Task: estimate the DFT (PBEsol) result for the (100) surface of VCo3Ni4 (I4/mmm) (3.4 Å film).
Answer: electronic DOS in a window of about ±0.2 eV centered on the Fermi energy 1.338 states/eV per atom, spin polarisation near the Fermi level -54.86 % and maximum atom-resolved spin moment 1.838 μ_B

Task: estimate the vdW-DF3-opt1 result for tetragonal La$_{4}$Y$_{4}$Sc (I4/mmm).
Answer: electronic DOS in a window of about ±0.2 eV centered on the Fermi energy 1.765 states/eV per atom